At the TASK level, hexagonal sulfur(VI) oxide (SO3) [No. 182] shows a calculated Eg^dir of 0.210 eV.